DFT results

[r2SCAN] ScW2Mo [P4/nmm, No. 129], substrate: TiN(001): strain at the best simple match to TiN(001) = 6.0 %, strain at the best match to TiN(001) that keeps its symmetry = 6.0 %, strain at the best simple match to TiN(001) that keeps its symmetry = 6.0 %, smallest cell that fits TiN(001) within 2% = 81 Å²